First-principles data

α-AlF₃(011̄2), six-coordinated site, top Al atom (originally bonded to 6 F) carrying 1 N2H4, 1.92 nm² surface cell / r²SCAN+rVV10 (remark: a state may be metastable) / Bader charge of the Al atom 2.64 e / summed ligand Bader charge 0.09 e / distance the Al atom is displaced outwards -0.28 Å / shortest Al–surface bond length 1.75 Å / N_b(Al–surface), remaining 5